tetragonal MoZn [I4/mmm], (100) biaxial strain, ε = -2%
functional: r2SCAN+rVV10
mean atomic volume: 14.3 A^3/atom

tetragonal SrMg₂Hg₂ [I4/mmm], (100) biaxial strain, ε = +1.6%
functional: HSE06 hybrid DFT
mean atomic volume: 27.5 A^3/atom

hexagonal Hf₄NiGaN₂ [P-6m2]
functional: r2SCAN meta-GGA
mean atomic volume: 14.7 A^3/atom

orthorhombic ordered Cd₀.₂Mg₀.₈Se₀.₂Te₀.₈ [Imm2]
functional: r2SCAN meta-GGA
mean atomic volume: 32.6 A^3/atom